DFT results

compound, space group, case, functional, result
monoclinic Ni2Mo3Cl14, C2/m, -, r2SCAN+U+rVV10, shear modulus of elasticity 12 GPa; Young's modulus (Y) 31 GPa
tetragonal CdIn2SnAs4, I-42m, -, r2SCAN+rVV10, bulk modulus B0 59 GPa
FeSO4·5H2O, P-1, -, r2SCAN+rVV10, heat of formation -1.21 eV/atom
tetragonal Mo7B2, P-4m2, -, r²SCAN, heat of formation -0.23 eV/atom
rhombohedral Fe3VO7, R3m, -, r2SCAN+U, mean atomic volume 12.4 Å^3/atom
hexagonal Zn4FeScO7, P6_3/mmc, -, r2SCAN+U, maximum on-site magnetic moment 3.76 μ_B; saturation magnetization 0.00 T; energy advantage of parallel spin alignment over the best alternative arrangement -243 meV per magnetic atom
tetragonal Sr4VO6, I4/mmm, -, HSE, heat of formation -2.83 eV/atom
Al2NbVTe6, P-1, -, r2SCAN+rVV10, theoretical density 5.56 g/cm³; energy relative to the most stable decomposition products 60 meV per atom; atomization energy per atom 3.92 eV/atom; density of states at the Fermi level 0.30 per eV per atom
Ge3Se4, P212121, -, r2SCAN+rVV10, theoretical density 4.89 g/cm³; atomization energy per atom 3.47 eV/atom
cubic K2GeSi, P23, -, HSE, theoretical E_gap 1.51 eV
tetragonal FeGa, P4/mmm, (110) surface plane, r²SCAN, surface energy γ 1.45 J/m2
Mn2Cr3O10, P42/mnm, -, r2SCAN+U, heat of formation -1.97 eV/atom